stannite Cu2CdGeS4 by GW (G₀W₀@r²SCAN) → calculated minimum direct band gap 1.55 eV, calculated band gap in the presence of spin-orbit coupling 1.52 eV, calculated SOC-corrected minimum direct gap 1.52 eV; vs experiment: Cu2CdGeS4 (orthorhombic, Pmn21): band gap 2.05 eV